DFT results

r²SCAN+rVV10 gives As1 Sb1 Sr2 Zn1 in Cmc21, no. 36 (remark: without LO-TO splitting) a top zone-centre optical mode of 182 1/cm.
HSE06 + spin-orbit coupling predicts that electrons in SrZn2As2 in P-3m1 has a 300 K Seebeck coefficient when doped to 1e+18 carriers per cubic centimeter of -407 μV/K, a 300 K Seebeck coefficient when doped to 1e+19 carriers per cubic centimeter of -214 μV/K, a 300 K Seebeck coefficient when doped to 1e+20 carriers per cubic centimeter of -81 μV/K and a 300 K Seebeck coefficient when doped to 1e+21 carriers per cubic centimeter of -33 μV/K.